Simulation summary

We ran WC on AlIn2 (C2/c) and found that its DOS near EF (about ±0.2 eV) is 0.437 states/eV per atom.

When Al4NiCoRu2(100) (I4/mmm) (d_slab = 4.2 Å) is calculated with PBEsol, the DOS near EF (about ±0.2 eV) is 1.236 states/eV per atom.

When a two-dimensional (2D) nanosheet of ordered Hf0.5Zr0.25Ti0.25Te2 (C2/m) (thickness of 2 layers) is calculated with rVV10, the DOS near EF (about ±0.2 eV) is 0.317 states/eV per atom.

We ran PBEsol on the (010) surface of In4GaTe3Se2 (R3m) (6.3 Å film) and found that its DOS near EF (about ±0.2 eV) is 0.221 states/eV per atom.